Compound & System & Method & Remark & CQ(⁷³Ge) [MHz] & Site spin magnetisation (Voronoi-cell integration) [electrons] \\
\hline
alpha-quartz germania & Y dopant on a Ge site complexed with an Y dopant on a Ge site (YGe–YGe), charge -1, spin 1/2, about C1 symmetry, nucleus: Ge with 5 O at 1.78 to 1.93 Å, 1.81 Å from the atom with the most spin & PBEsol on HSE06 geometries & this charge is never the stable one & 34.1 & -0.014 \\